formula & case & theory & remark & result \\
\hline
MoSi$_{2}$(10-11) surface reaction SiHCl$_{3}$* → SiCl$_{3}$* + H* (hexagonal crystal structure, Si-terminated slab) & - & RPBE//rev-vdW-DF2 & DFT didn't follow the whole path; the reactant is unbound in this method, so this means little & activation energy from the adsorbed reactant 0.63 eV \\
Si$_{2}$H$_{6}$(a) → SiH$_{3}$SiH$_{2}$(a) + H(a) on the Ir(111) surface with a preadsorbed silicon density of 7.8 atoms/nm² & simulation cell of 1.03 nm² in the surface plane & RPBE//rev-vdW-DF2 & the reactant is unbound in this method, so this means little & activation energy from the adsorbed reactant 0.33 eV \\
loss of one N atom from adsorbed NH$_{2}$N to the Ru(10-15) surface, leaving NH$_{2}$* and N* & - & RPBE//rev-vdW-DF2 & - & activation energy from the adsorbed reactant 0.23 eV \\
reaction Al(C2H5)(dmap)* → Al(C2H5)* + dmap* on Al/Ni-terminated NiAl(110) & dmap: 1-dimethylamino-2-propoxide & RPBE//rev-vdW-DF2 & DFT didn't follow the whole path & activation energy from the adsorbed reactant 1.28 eV \\
reaction Al(CH3CH(CH2)CH3)Cl* → Al(CH3CH(CH2)CH3)* + Cl* on Al-terminated θ-CuAl2(001) & - & r2SCAN+rVV10//rev-vdW-DF2 & the same calculation in rev-vdW-DF2 missed its lab check & activation energy from the adsorbed reactant 0.44 eV \\
AlHF(a) → AlF(a) + H(a) on the Al-terminated (100) face of RuAl & - & r2SCAN+rVV10//rev-vdW-DF2 & the same calculation in rev-vdW-DF2 missed its lab check & activation energy from the adsorbed reactant 1.06 eV \\
Si$_{3}$H$_{8}$(a) → SiH$_{3}$SiH$_{2}$SiH$_{2}$(a) + H(a) on the Si-terminated (110) face of Mo$_{3}$Si & - & optB88-vdW//rev-vdW-DF2 & the same calculation in rev-vdW-DF2 missed its lab check; it probably has a faster way to split & activation energy from the adsorbed reactant 0.17 eV; saddle-point energy with respect to the gaseous reactant -1.79 eV \\
loss of one O atom from adsorbed HCHO to the Pt(111) surface, leaving CH$_{2}$* and O* & - & rev-vdW-DF2 & this method missed its lab check & activation energy from the adsorbed reactant 1.49 eV; saddle-point energy with respect to the gaseous reactant 0.78 eV \\
dissociation of Al(Me-amd)(C$_{2}$H$_{5}$)* into Al(Me-amd)* and C$_{2}$H$_{5}$* on Al/Ir-terminated IrAl(110) & Me-amd: N,N'-dimethylacetamidinate & r2SCAN+rVV10//rev-vdW-DF2 & the same calculation in rev-vdW-DF2 missed its lab check; an earlier saddle may be higher & activation energy from the adsorbed reactant 0.47 eV \\
loss of one F atom from adsorbed SiHF$_{3}$ to the Mo(110) surface, leaving SiHF$_{2}$* and F* & - & RPBE//rev-vdW-DF2 & the path may rise further; it probably has a faster way to split; only an estimate, as no saddle converged; the reactant is unbound in this method, so this means little; the top lies below the separated reactants or products & activation energy from the adsorbed reactant -0.05 eV \\
fragmentation of surface-bound SiH$_{3}$SiHSiH$_{3}$ into surface-bound SiH$_{3}$SiH and SiH$_{3}$ on the Si-terminated (021) plane of C49-type TiSi$_{2}$ (a shortest, b longest) & - & optB88-vdW//rev-vdW-DF2 & the same calculation in rev-vdW-DF2 missed its lab check; the saddle has no imaginary mode on a rigid slab & activation energy from the adsorbed reactant 0.50 eV \\
SiF$_{2}$N(CH$_{3}$)$_{2}$* → SiFN(CH$_{3}$)$_{2}$* + F* on the Si-terminated tetragonal WSi$_{2}$(112) surface & - & optB88-vdW//rev-vdW-DF2 & the same calculation in rev-vdW-DF2 missed its lab check & activation energy from the adsorbed reactant 0.72 eV \\
decomposition of adsorbed AlI to Al and I adatoms over aluminum-terminated Al$_{3}$Ta(110) & - & RPBE//rev-vdW-DF2 & the surface itself rearranges; the saddle has no imaginary mode on a rigid slab & activation energy from the adsorbed reactant 0.09 eV \\
loss of one H atom from adsorbed CH$_{3}$C(C)OH to the Rh(111) surface, leaving CH$_{3}$C(C)O* and H* & - & RPBE//rev-vdW-DF2 & - & activation energy from the adsorbed reactant 0.50 eV \\
the reaction HCN* → CN* + H* on Mo/N-terminated β-Mo2N(001) & - & rev-vdW-DF2 & this method missed its lab check & activation energy from the adsorbed reactant 0.27 eV; saddle-point energy with respect to the gaseous reactant -2.13 eV \\
the reaction Zr(CH3)(Cp)* → Zr(Cp)* + CH3* on Si-terminated ZrSi2(021) (axes c < a < b) & - & rev-vdW-DF2 & this method missed its lab check & activation energy from the adsorbed reactant 0.15 eV \\
CHCHC(ads) → CHC(ads) + CH(ads) on γ-TiAl(110) with Al termination & - & optB88-vdW//rev-vdW-DF2 & the same calculation in rev-vdW-DF2 missed its lab check & activation energy from the adsorbed reactant 0.45 eV \\
Al(N(CH$_{3}$)$_{2}$)* → Al* + N(CH$_{3}$)$_{2}$* on Al-terminated Al$_{3}$Ti(110) & - & RPBE//rev-vdW-DF2 & - & activation energy from the adsorbed reactant 0.54 eV \\
the reaction COOH* → CO2* + H* on Al/Co-terminated CoAl(110) & - & rev-vdW-DF2 & this method missed its lab check & activation energy from the adsorbed reactant 1.05 eV \\
CoSi(100), Co/Si-terminated: CH* → C* + H* & - & optB88-vdW//rev-vdW-DF2 & the same calculation in rev-vdW-DF2 missed its lab check & activation energy from the adsorbed reactant 1.87 eV \\
reaction Ni(tmeda)Cl2* → Ni(tmeda)Cl* + Cl* on Ni/Si-terminated NiSi(111) & tmeda: tetramethylethylenediamine & RPBE//rev-vdW-DF2 & may be bound too weakly, as this method favours another spin; it probably has a faster way to split; further bonds break past the saddle & activation energy from the adsorbed reactant 0.06 eV; saddle-point energy with respect to the gaseous reactant -0.44 eV \\
scission of chemisorbed SiHCl into adsorbed SiH and adsorbed Cl on CsCl-type RuSi(110) with Ru/Si termination & - & optB88-vdW//rev-vdW-DF2 & the same calculation in rev-vdW-DF2 missed its lab check; the saddle has no imaginary mode on a rigid slab; the top lies below the separated reactants or products & activation energy from the adsorbed reactant 0.60 eV \\
CH$_{2}$NH* ⟶ CHNH* + H* at the Si-terminated (011) facet of PtSi (lattice constants b < a < c) & - & r2SCAN+rVV10//rev-vdW-DF2 & the same calculation in rev-vdW-DF2 missed its lab check & activation energy from the adsorbed reactant 1.18 eV; saddle-point energy with respect to the gaseous reactant -1.16 eV \\
loss of one F atom from adsorbed CF$_{2}$C(O)O to the Cu(111) surface, leaving CFC(O)O* and F* & - & RPBE//rev-vdW-DF2 & - & activation energy from the adsorbed reactant 0.71 eV \\
CH$_{2}$NH$_{2}$(a) → CHNH$_{2}$(a) + H(a) on the Si-terminated (10-12) face of NbSi$_{2}$ & - & r2SCAN+rVV10//rev-vdW-DF2 & the same calculation in rev-vdW-DF2 missed its lab check; the surface itself rearranges & activation energy from the adsorbed reactant 1.19 eV \\
splitting of surface-bound HI into adsorbed hydrogen and iodine atoms on Al/Rh-terminated RhAl(110) & - & r2SCAN+rVV10//rev-vdW-DF2 & the same calculation in rev-vdW-DF2 missed its lab check; the saddle is mainly another motion than the bond's breaking & activation energy from the adsorbed reactant 0.01 eV; saddle-point energy with respect to the gaseous reactant -0.75 eV \\
COH* → CO* + H* on the N-terminated ε-TaN(10-11) surface & - & rev-vdW-DF2 & this method missed its lab check & activation energy from the adsorbed reactant 0.50 eV \\
loss of one H atom from adsorbed CHCHCHCHCH to the Ni(111) surface, leaving CHCHCCHCH* and H* & - & RPBE//rev-vdW-DF2 & - & activation energy from the adsorbed reactant 0.39 eV \\
reaction Co(Cp)* → Co* + (Cp)* on Si-terminated CoSi2(111) & - & RPBE//rev-vdW-DF2 & - & activation energy from the adsorbed reactant 1.48 eV \\
reaction Hf(N(CH3)2)(NH)* → Hf(N(CH3)2)N* + H* on Hf/N-terminated HfN(100) & - & rev-vdW-DF2 & this method missed its lab check; the program warned about an electronic state; the barrier may be too low, as DFT didn't follow the whole path & activation energy from the adsorbed reactant 1.20 eV \\
reaction WH(Cp)* → WH* + (Cp)* on W(110) & - & RPBE//rev-vdW-DF2 & - & activation energy from the adsorbed reactant 1.13 eV \\
the reaction SiH3N(C(CH3)(NCH(CH3)2))(CH(CH3)2)* → iPr-amd* + SiH3* on Co(0001) & iPr-amd: N,N'-diisopropylacetamidinate & rev-vdW-DF2 & this method missed its lab check; the path may rise further; it probably has a faster way to split; only an estimate, as no saddle converged; further bonds break past the saddle & activation energy from the adsorbed reactant 0.31 eV; saddle-point energy with respect to the gaseous reactant -0.21 eV \\